compound; symmetry; functional; result
SrAgZnSn2; I-4m2, No. 119; r2SCAN; "mean atoms-in-molecules (AIM) basin volume for Sr 20.9 Å³; mean atoms-in-molecules (AIM) basin volume for Ag 24.0 Å³; mean atoms-in-molecules (AIM) basin volume for Zn 19.3 Å³; mean atoms-in-molecules (AIM) basin volume for Sn 30.7 Å³"
NbMnAl2; P4/mmm, No. 123; r2SCAN; net spin moment 0.78 μB per atom
Hf4C2BiSe; P-6m2, No. 187; r2SCAN; "CIE L* 78; a* (CIELAB colour) -3; CIELAB b* (+ yellow, − blue) 7; CIELAB chroma 8"
Y3Se; R-3m; r²SCAN+rVV10; volume per atom 29.7 Å3/atom